{"formula": "defect chalcopyrite CdGa2Se4", "sg": "I-4", "case": "Bi substituting for Cd, 1 in 5", "xc": "PBE", "a [angstrom]": 6.026, "lattice parameter c [angstrom]": 10.73, "mean distance between the dopant and its 4 nearest neighbours [angstrom]": 2.885, "lattice volume change on a per-atom basis [%]": 3.062}